DFT results

HgMn₃STe₃ (space group C2)
functional: PBEsol+U
remark: doubtful
hole mass (harmonic mean over directions): 0.670 m_e

MgHgSiGeP4 (space group I-4)
functional: r2SCAN
hole mass (harmonic mean over directions): 0.300 m_e
highest zone-centre vibration of the computed cell: 470.3 cm⁻¹
energy of mixing from MgHgSi2P4 and MgHgGe2P4 in the I-4 structure: -0.517 meV/atom

ZrSn₂S₅Se (space group P3m1)
functional: r2SCAN+D3(BJ)
hole mass (harmonic mean over directions): 0.607 m_e

Ba4N2HI (space group R-3m)
functional: AM05
remark: doubtful
hole mass (harmonic mean over directions): 1.326 m_e

ScGaAlN3 (space group Imm2)
functional: TASK
hole mass (harmonic mean over directions): 0.533 m_e

Zn₂InGa₃O₈ (space group R-3m)
functional: r2SCAN+D3(BJ)-ATM
remark: doubtful
hole mass (harmonic mean over directions): 1.965 m_e

KPO3 (space group R3m)
functional: LDA
hole mass (harmonic mean over directions): 2.338 m_e

Al₃As₂P (space group Imm2)
functional: PBEsol
hole mass (harmonic mean over directions): 0.270 m_e
shear modulus (Hill average): 41.87 GPa
Young's modulus (Hill average): 106.3 GPa
Poisson's ratio (Hill average): 0.269
Vickers hardness (empirical estimate): 6.322 GPa

NaAg₂BiBr₆ (space group R3)
functional: PBEsol
remark: doubtful
hole mass (harmonic mean over directions): 0.979 m_e

Zr₂Sn₃S₇Se₃ (space group P3m1)
functional: r2SCAN+D3(BJ)
hole mass (harmonic mean over directions): 0.348 m_e
shear modulus (Hill average): 23.07 GPa
Young's modulus (Hill average): 56.85 GPa
elastic constant C11: 130.0 GPa
elastic constant C12: 31.92 GPa

Lu₂InGaN₄ (space group Amm2)
functional: r2SCAN
hole mass (harmonic mean over directions): 1.170 m_e

Cs₂Li₂ThO₄ (space group C2/m)
functional: HSE06
remark: doubtful
hole mass (harmonic mean over directions): 2.562 m_e